Computed values

Q: What does r2SCAN give for ScZr2Fe (No. 99)?
A: The density of states N(E) averaged over approximately E_F ± 0.4 eV is 0.834 states/eV per atom.

Task: estimate the r2SCAN result for AuCu5Sn4 (No. 1).
Answer: density of states N(E) averaged over approximately E_F ± 0.4 eV 0.300 states/eV per atom

Q: What does r2SCAN+SOC give for palladium at the iridium position (PdIr) in D019 WIr3 (1 out of 18)?
A: The density of states N(E) averaged over approximately E_F ± 0.4 eV is 0.583 states/eV per atom.

Task: estimate the r2SCAN result for a neutral cobalt vacancy (VCo) (next to 8 Co, 2 Pt and 2 Rh) in RhCo6Pt (No. 123) (supercell size: 32 atoms).
Answer: density of states N(E) averaged over approximately E_F ± 0.4 eV 0.792 states/eV per atom, degree of spin polarisation around E_F -66.34 %, total spin moment per cell 51.31 μB and largest on-site spin moment 2.144 μB

Task: estimate the HSE06 result for a neutral Si vacancy in Ba2CuGeSi2 (Fmmm) (24-atom cell).
Answer: density of states N(E) averaged over approximately E_F ± 0.4 eV 0.326 states/eV per atom

Task: estimate the PBEsol result for Ti3Pd3Ge2Si (No. 189) (remark: doubtful: the average over energy may be far from the value at the Fermi level itself, and can even change the other way).
Answer: density of states N(E) averaged over approximately E_F ± 0.4 eV 0.649 states/eV per atom

Task: estimate the r2SCAN result for K2Mo3As3 (No. 187).
Answer: density of states N(E) averaged over approximately E_F ± 0.4 eV 0.497 states/eV per atom

Q: What does r2SCAN give for neutral antisite titanium on the cobalt sublattice (TiCo) in TiCoSn (No. 194) (supercell size: 36 atoms)?
A: The density of states N(E) averaged over approximately E_F ± 0.4 eV is 0.824 states/eV per atom.

Q: What does PBEsol give for sulfur at the antimony position (SSb) in AuSnSb (No. 198) (1 out of 8)?
A: The density of states N(E) averaged over approximately E_F ± 0.4 eV is 0.381 states/eV per atom.

Q: What does HSE06 give for Ag substituting for Ta in TaSi2 (P3212) (1 in 9)?
A: The density of states N(E) averaged over approximately E_F ± 0.4 eV is 0.248 states/eV per atom.

Task: estimate the PBEsol result for Hf2MoC2N (Imm2).
Answer: density of states N(E) averaged over approximately E_F ± 0.4 eV 0.353 states/eV per atom

Q: What does LDA give for Ta5Ni (No. 65)?
A: The density of states N(E) averaged over approximately E_F ± 0.4 eV is 1.062 states/eV per atom.

Q: What does vdW-DF give for neutral antisite zinc on the gallium sublattice (ZnGa) in IrZnGa4 (No. 140) (supercell size: 24 atoms)?
A: The density of states N(E) averaged over approximately E_F ± 0.4 eV is 0.422 states/eV per atom.

Q: What does PBEsol give for neutral antisite hafnium on the magnesium sublattice (HfMg) in MgHfPd2 (No. 194) (supercell size: 32 atoms)?
A: The density of states N(E) averaged over approximately E_F ± 0.4 eV is 0.611 states/eV per atom.

Task: estimate the PBEsol result for neutral antisite zirconium on the gallium sublattice (ZrGa) in ZrGaAl (No. 62) (supercell size: 24 atoms).
Answer: density of states N(E) averaged over approximately E_F ± 0.4 eV 0.456 states/eV per atom

Task: estimate the HSEsol result for niobium at the tantalum position (NbTa) (site 3 of 5) in Ta5Ti3C8 (No. 160) (dopant: Nb, 6.67%).
Answer: density of states N(E) averaged over approximately E_F ± 0.4 eV 0.226 states/eV per atom

Q: What does PBEsol give for silicon at the carbon position (SiC) in Hf3NbCN2 (No. 107) (1 out of 5)?
A: The density of states N(E) averaged over approximately E_F ± 0.4 eV is 0.440 states/eV per atom.

Task: estimate the HSE06 result for Ti5MoBi2 (No. 139).
Answer: density of states N(E) averaged over approximately E_F ± 0.4 eV 0.679 states/eV per atom

Task: estimate the HSE06 result for neutral antisite vanadium on the molybdenum sublattice (site 2 of 3) in V3Mo5N8 (No. 164) (supercell size: 32 atoms).
Answer: density of states N(E) averaged over approximately E_F ± 0.4 eV 0.386 states/eV per atom

Task: estimate the rMS-RPBEl result for neutral antisite platinum on the palladium sublattice (PtPd) (14-fold site) in BaPt4Pd8 (No. 12) (supercell size: 26 atoms).
Answer: density of states N(E) averaged over approximately E_F ± 0.4 eV 1.196 states/eV per atom

Q: What does WC give for zinc at the platinum position (ZnPt) (next to 8 Pt and 4 Rh) in Rh3Pt5 (No. 139) (dopant: Zn, 20%)?
A: The density of states N(E) averaged over approximately E_F ± 0.4 eV is 1.097 states/eV per atom.

Task: estimate the r2SCAN result for Ca substituting for Nb in A15 Nb3Sn (Pm-3n) (1 in 24).
Answer: density of states N(E) averaged over approximately E_F ± 0.4 eV 0.984 states/eV per atom

Q: What does OFR2 give for a neutral silicon vacancy (VSi) (site 5 of 5) in Si4C (No. 44) (supercell size: 30 atoms)?
A: The density of states N(E) averaged over approximately E_F ± 0.4 eV is 0.157 states/eV per atom.

Q: What does v2-sregTM give for TiTaNb2N4 (No. 99)?
A: The density of states N(E) averaged over approximately E_F ± 0.4 eV is 0.434 states/eV per atom.